crystal; space group; case; functional; result
Au9Mg2; P-1; -; r2SCAN+SOC; density of states within about 0.4 eV of the Fermi energy 0.271 states/eV per atom
GaV2C; P6_3/mmc; Fe_{V}, 1 in 16; r2SCAN; "density of states within about 0.4 eV of the Fermi energy 0.556 states/eV per atom; spin polarisation near the Fermi level -2.65 %; highest spin magnetic moment among all atomic sites 2.479 μ_B"